Computed values

* Mn2Fe3Ni5 (No. 10), neutral Mn_Ni center (site 3 of 3), supercell size: 30 atoms, reference: pure elements: SOGGA11 (remark: doubtful: it includes the strain energy of another functional's geometry) defect formation energy -0.14 eV
* Sn2Se3 (No. 9), neutral Vac_Se center (site 2 of 3), supercell of 30 atoms, under selenium-rich conditions: DFT (PBEsol) defect formation energy 0.70 eV